First-principles data

Formula & Case & Functional & Remark & Result \\
\hline
amorphous Ga-Zn mixed oxide with a molar Ga-to-Zn ratio of 5:1 & O atom (bonded to 3 Ga at 1.87 to 1.89 Å), defect-free, quenched sample 7 & HSE06 on r²SCAN geometries & such values missed their lab check; a learned potential made the glass & quadrupole coupling C_Q of ¹⁷O 6.06 MHz \\
amorphous In-Ga mixed oxide with a molar In-to-Ga ratio of 2:1 & O atom (bonded to 2 In and 1 Ga; 2.91 Å from the defect) at an O vacancy holding two H (charge +2; as one H on metal and a hydroxyl; the missing O was bonded to 2 In and 2 Ga; nearest metals Ga at 1.8 Å, Ga at 1.9 Å, In at 2.7 Å, In at 3.2 Å and Ga at 3.5 Å) & HSE06 on r²SCAN geometries & such values missed their lab check; a learned potential made the glass; includes a lasting rearrangement of the glass & quadrupole coupling C_Q of ¹⁷O 5.91 MHz \\
amorphous In-Ga-Zn-O (In:Ga:Zn = 2:3:1) & O atom (bonded to 1 In and 2 Ga at 1.84 to 2.10 Å) (the higher in coupling of 2 such), defect-free, quenched sample 4 & r²SCAN & such values missed their lab check; a learned potential made the glass & quadrupole coupling C_Q of ¹⁷O 4.60 MHz; field-gradient asymmetry η 0.38 \\
amorphous In-Zn mixed oxide with a molar In-to-Zn ratio of 2:1 & O atom (bonded to 4 In; 2.89 Å from the defect) at an O vacancy holding one H (charge +1; as H on metal; the missing O was bonded to 1 In and 2 Zn; nearest metals Zn at 1.9 Å, In at 1.9 Å, Zn at 2.4 Å, In at 3.4 Å and In at 3.5 Å) & LAK on r²SCAN geometries & such values missed their lab check; a learned potential made the glass & quadrupole coupling C_Q of ¹⁷O 1.00 MHz \\
amorphous In-Ga-Zn-O (In:Ga:Zn = 3:2:1) & O atom (bonded to 3 In and 1 Zn; 2.88 Å from the defect) at an O vacancy holding two H (charge +2; as one H on metal and a hydroxyl; the missing O was bonded to 2 In, 1 Ga and 1 Zn; nearest metals Zn at 1.8 Å, Ga at 1.9 Å, In at 2.8 Å, In at 2.8 Å and In at 3.2 Å) & LAK on r²SCAN geometries & such values missed their lab check; a learned potential made the glass; the sign means little, as η is near 1 & quadrupole coupling C_Q of ¹⁷O 1.78 MHz \\
amorphous Ga-Zn mixed oxide with a molar Ga-to-Zn ratio of 2:1 & O atom (bonded to 3 Ga; 1.98 Å from the defect) at interstitial H (charge -1; as a hydroxyl; nearest metals Zn at 2.3 Å, Ga at 2.4 Å, Zn at 2.9 Å, Ga at 2.9 Å and Ga at 3.1 Å) & LAK on r²SCAN geometries & such values missed their lab check; a learned potential made the glass; metals trap two of the electrons; includes a lasting rearrangement of the glass & quadrupole coupling C_Q of ¹⁷O 4.31 MHz \\
amorphous In-Ga oxide (In:Ga = 1:5) & O atom (neighbours Ga at 1.93 Å (which has 5 O), Ga at 1.96 Å (4 O), In at 2.10 Å (6 O), In at 2.28 Å (6 O); 3.58 Å from the defect) at an O vacancy (charge +2; the missing O was bonded to 3 Ga; nearest metals Ga at 1.6 Å, Ga at 2.4 Å, Ga at 3.1 Å, In at 3.3 Å and Ga at 3.6 Å) & HSE06 on r²SCAN geometries & such values missed their lab check; a learned potential made the glass; includes a lasting rearrangement of the glass & quadrupole coupling C_Q of ¹⁷O 3.96 MHz; field-gradient asymmetry η 0.18 \\
amorphous In-Zn mixed oxide with a molar In-to-Zn ratio of 1:2 & O atom (bonded to 1 In and 3 Zn; 2.98 Å from the defect) at an O vacancy holding two H (charge 0; as two H on metals; the missing O was bonded to 2 In and 2 Zn; nearest metals Zn at 1.9 Å, In at 2.4 Å, Zn at 2.6 Å, In at 2.8 Å and Zn at 3.0 Å) & r²SCAN & such values missed their lab check; a learned potential made the glass & quadrupole coupling C_Q of ¹⁷O -3.46 MHz; field-gradient asymmetry η 0.39 \\
amorphous In-Ga-Zn-O (In:Ga:Zn = 1:4:1) & O atom (bonded to 1 In, 1 Ga and 1 Zn; 3.14 Å from the defect) at interstitial H (charge -1; as a hydroxyl; nearest metals Zn at 2.3 Å, Ga at 2.3 Å, In at 2.5 Å, Ga at 2.8 Å and Ga at 3.0 Å) & r²SCAN & such values missed their lab check; a learned potential made the glass; metals trap two of the electrons, and in HSE06 such forms are almost never as stable as charge +1; the sign means little, as η is near 1 & quadrupole coupling C_Q of ¹⁷O -4.16 MHz; field-gradient asymmetry η 0.92 \\
amorphous In-Ga mixed oxide with a molar In-to-Ga ratio of 1:2 & O atom (bonded to 2 In and 1 Ga; 3.47 Å from the defect) at an O vacancy (charge 0; the missing O was bonded to 2 Ga; nearest metals Ga at 1.6 Å, Ga at 1.7 Å, Ga at 2.6 Å, In at 3.3 Å and In at 3.5 Å) & LAK on r²SCAN geometries & such values missed their lab check; a learned potential made the glass & quadrupole coupling C_Q of ¹⁷O 5.43 MHz \\